Simulation summary

r²SCAN+rVV10 run on H-covered AlN(0001), neutral As atom on N's site, H on three top atoms in four, 1.00 nm² cell (remark: includes a rearrangement of the surface; charges from the smooth valence density) finished: Bader charge of the As atom (in the second atomic layer) = -1.91 e, Bader charge of the As atom (in the fourth atomic layer) = -2.27 e